[r²SCAN+rVV10] SeI3 (C2/m): effective mass of electrons along the crystallographic b axis = 0.49 mₑ, effective electron mass at 28° to the [10−1] direction = 1.4 mₑ, effective electron mass at 30° to the [101] direction = 2.5 mₑ
[r2SCAN] Ca3MgPt3 (Cmcm): spectral position of the reflectivity minimum = 460 nm, reflectance at the dip minimum = 34 %
[r2SCAN] HfZrPd2Cu2In2 (P-4m2): L* value = 70, CIELAB red-green coordinate a* = 6, yellowness (b*) = 4, CIELAB chroma C* = 8
[r2SCAN] La4Au3Al (Pmm2, No. 25): V_zz at the Al nucleus = -1.14 ×10²¹ V/m², Al quadrupolar asymmetry parameter η_Q = 0.61, magnitude of e²qQ/h at the Al site = 4.06 MHz, highest Al NQR frequency = 1.14 MHz